DFT results

Task: estimate the DFT (r2SCAN) result for Ge1 O3 Zn1 (P-31c, #163).
Answer: energy of formation -1.73 eV/atom

Q: What does DFT (r2SCAN) give for Au1 Fe2 Pd1 (Pmma, #51)?
A: The energy of formation is -0.05 eV/atom.

Q: What does DFT (r2SCAN) give for Co1 Ga1 Mn2 (P4/nmm, #129)?
A: The energy of formation is -0.26 eV/atom.

Task: estimate the r2SCAN+rVV10 result for Ac2MgTiS6 (P21/c).
Answer: energy of formation -2.10 eV/atom

Q: What does DFT (r2SCAN) give for Co2 Fe1 Ni1 (F-43m, #216)?
A: The energy of formation is 0.01 eV/atom.

Task: estimate the DFT-PBEsol result for Al1 C2 Cl1 Mo2 Sc2 (P6₃/mmc, #194).
Answer: energy of formation -0.73 eV/atom

Task: estimate the DFT (r2SCAN) result for Be1 Sc2 Se4 (Fd-3m, #227).
Answer: energy of formation -1.61 eV/atom

Task: estimate the r2SCAN+U result for Cs2CoTe3O12 (R-3m).
Answer: energy of formation -1.33 eV/atom

Task: estimate the r2SCAN+rVV10 result for Ce1 Rb2 S3 (C2/m, #12).
Answer: energy of formation -1.81 eV/atom

Q: What does DFT (r2SCAN) give for As4 Co2 Fe3 (Cm, #8)?
A: The energy of formation is -0.08 eV/atom.

Task: estimate the DFT (r2SCAN) result for Co3 Ru1 (P-6m2, #187).
Answer: energy of formation 0.15 eV/atom

Task: estimate the DFT (r2SCAN) result for C1 Mo1 Ta1 (C2/m, #12).
Answer: energy of formation -0.41 eV/atom